DFT results

Crystal	Symmetry	Method	Result
orthorhombic B₅O₃N₃	Ama2	r²SCAN	shear modulus 46 GPa; Young's modulus 116 GPa
ScCo2BeB2	P6/mmm	r²SCAN	magnetic moment 0.00 μB/atom